RuPdAs in F-43m by HSE06 → calculated band gap 0.00 eV
Al2 Li1 Na1 Se4 in Pmm2, orthorhombic by HSE06 → calculated band gap 2.82 eV